{"compound": "Fe3SnV2(PO4)6", "space_group": "P1", "method": "r2SCAN+U", "minimum phosphorus–oxygen bond distance d_min [Å]": 1.51, "minimum iron–oxygen bond distance d_min [Å]": 1.92, "minimum tin–oxygen bond distance d_min [Å]": 1.97, "minimum vanadium–oxygen bond distance d_min [Å]": 2.08}
{"compound": "strontium germanate", "space_group": "P2_1/c", "method": "r2SCAN", "minimum germanium–oxygen bond distance d_min [Å]": 1.75, "minimum strontium–oxygen bond distance d_min [Å]": 2.42}
{"compound": "SrFeZnGa2", "space_group": "P4/mmm", "method": "r2SCAN", "minimum iron–gallium bond distance d_min [Å]": 2.32, "minimum iron–zinc bond distance d_min [Å]": 2.38, "minimum strontium–zinc bond distance d_min [Å]": 3.27}
{"compound": "In5Se5Br", "space_group": "Pmn21", "method": "r2SCAN+rVV10", "minimum indium–selenium bond distance d_min [Å]": 2.66, "minimum indium–bromine bond distance d_min [Å]": 2.94}
{"compound": "NiRhCu6", "space_group": "P4/mmm", "method": "r2SCAN", "shortest Cu–Cu bond length [Å]": 2.50, "minimum nickel–copper bond distance d_min [Å]": 2.50, "minimum rhodium–copper bond distance d_min [Å]": 2.55}
{"compound": "ErIrSn", "space_group": "P-62m", "method": "r2SCAN", "minimum iridium–tin bond distance d_min [Å]": 2.74, "minimum erbium–iridium bond distance d_min [Å]": 2.97}
{"compound": "Cs5Br4F", "space_group": "I4", "method": "r2SCAN+rVV10", "minimum cesium–fluorine bond distance d_min [Å]": 2.88, "minimum cesium–bromine bond distance d_min [Å]": 3.48}
{"compound": "Na2Ti2Si2O9", "space_group": "Pbcn", "method": "r2SCAN", "minimum silicon–oxygen bond distance d_min [Å]": 1.60, "minimum titanium–oxygen bond distance d_min [Å]": 1.82, "minimum sodium–oxygen bond distance d_min [Å]": 2.31}
{"compound": "SnP2O7", "space_group": "P21/c", "method": "r2SCAN", "minimum phosphorus–oxygen bond distance d_min [Å]": 1.51, "minimum tin–oxygen bond distance d_min [Å]": 2.02}
{"compound": "SbP2O6F2", "space_group": "P-3", "method": "r2SCAN+rVV10", "minimum phosphorus–oxygen bond distance d_min [Å]": 1.52, "minimum phosphorus–fluorine bond distance d_min [Å]": 1.54, "minimum antimony–oxygen bond distance d_min [Å]": 2.11}
{"compound": "SrMo2(PO4)3", "space_group": "P-1", "method": "r2SCAN+U", "minimum phosphorus–oxygen bond distance d_min [Å]": 1.51, "minimum molybdenum–oxygen bond distance d_min [Å]": 1.96, "minimum strontium–oxygen bond distance d_min [Å]": 2.56}
{"compound": "C36H44", "space_group": "P-1", "method": "r2SCAN+rVV10", "minimum carbon–hydrogen bond distance d_min [Å]": 1.08, "shortest C–C bond length [Å]": 1.36}
{"compound": "NaLuSe2", "space_group": "R-3m", "method": "r2SCAN+rVV10", "minimum lutetium–selenium bond distance d_min [Å]": 2.81, "minimum sodium–selenium bond distance d_min [Å]": 2.98}
{"compound": "Cs2NaUOF5", "space_group": "I4mm", "method": "r2SCAN+U", "minimum uranium–oxygen bond distance d_min [Å]": 1.95, "minimum uranium–fluorine bond distance d_min [Å]": 2.26, "minimum sodium–fluorine bond distance d_min [Å]": 2.33, "minimum cesium–fluorine bond distance d_min [Å]": 3.22}
{"compound": "Ti5Os2", "space_group": "R-3m", "method": "r2SCAN", "minimum titanium–osmium bond distance d_min [Å]": 2.54}
{"compound": "Sr2Pt3AuGa4", "space_group": "P-4m2", "method": "r2SCAN", "minimum platinum–gallium bond distance d_min [Å]": 2.51, "minimum gold–gallium bond distance d_min [Å]": 2.58, "minimum strontium–platinum bond distance d_min [Å]": 3.37}
{"compound": "La6FeAg2", "space_group": "P2_1/c", "method": "r2SCAN", "minimum lanthanum–iron bond distance d_min [Å]": 2.62, "minimum lanthanum–silver bond distance d_min [Å]": 3.15}
{"compound": "Sr5Si4", "space_group": "C2/m", "method": "r2SCAN", "shortest Si–Si bond length [Å]": 2.47, "minimum strontium–silicon bond distance d_min [Å]": 3.24}
{"compound": "LiAlVF6", "space_group": "P-31c", "method": "r2SCAN+U", "minimum aluminum–fluorine bond distance d_min [Å]": 1.81, "minimum vanadium–fluorine bond distance d_min [Å]": 2.08, "minimum lithium–fluorine bond distance d_min [Å]": 2.12}
{"compound": "filled skutterudite PrFe4Sb12", "method": "r2SCAN", "minimum iron–antimony bond distance d_min [Å]": 2.56, "minimum praseodymium–antimony bond distance d_min [Å]": 3.42}
{"compound": "C20H16N2", "space_group": "P21", "method": "r2SCAN+rVV10", "minimum carbon–hydrogen bond distance d_min [Å]": 1.08, "shortest C–C bond length [Å]": 1.36, "minimum carbon–nitrogen bond distance d_min [Å]": 1.37}
{"compound": "Nb7Te12", "space_group": "C2/m", "method": "r2SCAN+rVV10", "minimum niobium–tellurium bond distance d_min [Å]": 2.78}
{"compound": "ZnMnIn4S8", "space_group": "Cm", "method": "r2SCAN+rVV10", "minimum zinc–sulfur bond distance d_min [Å]": 2.33, "minimum indium–sulfur bond distance d_min [Å]": 2.40, "minimum manganese–sulfur bond distance d_min [Å]": 2.54}
{"compound": "Y2AgAl", "space_group": "Pmma", "method": "r2SCAN", "minimum yttrium–silver bond distance d_min [Å]": 3.04, "minimum yttrium–aluminum bond distance d_min [Å]": 3.10}